PBEsol+D3(BJ) run on CBrN [#59], P = 1.5 GPa finished: lowest optical phonon frequency at Γ (imaginary shown as negative) = 76.43 cm^-1